Simulation summary

Crystal, System, Functional, Remark, Absolute IR intensity A per cell (E-field perpendicular to the surface) [km/mol]
otherwise clean Si(001)-2×1, "band of the bend of SiH bonded to two Ge and Si (the higher in wavenumber of 2 such; one mode per cell) at the reacting site after the step SiH2* → SiH* + H* (bridging neighbouring atoms of two dimers in one row (Ge and Ge)), 2.4 nm² cell", GGA-PBEsol, not checked against measurements; the product may have lower forms, 0.0
α-cristobalite SiO2(101) slab bearing 4.9 single silanols (≡Si-OH) per square nanometer of surface, "band of the Si-O stretch of OH bonded to Ru and Si (one mode per cell) at the reacting site after the step O-H* + Ru(EtCp)(dmpd) → O-Ru(EtCp)* + Hdmpd (dmpd = 2,4-dimethylpentadienyl), 1.6 nm² cell", GGA-PBEsol, not checked against measurements; the product may have lower forms, 23